## RuCu<sub>2</sub>Al (space group Fm-3m, No. 225), on the lattice of ZrCu2Al
PBE results
calculated band gap: 0.0 eV

## MgZnS2 (space group R3m)
PBEsol+D3(BJ) results
calculated band gap: 2.3 eV

## Ta<sub>2</sub>NbSi<sub>6</sub> (space group C222, No. 21), +2.4% uniaxial strain along [010]
PBE results
calculated band gap: 0.0 eV

## ordered MnS<sub>0.5</sub>Te<sub>0.5</sub> (space group P3m1, No. 156), on the lattice of Cd2STe
PBEsol results
calculated band gap: 0.0 eV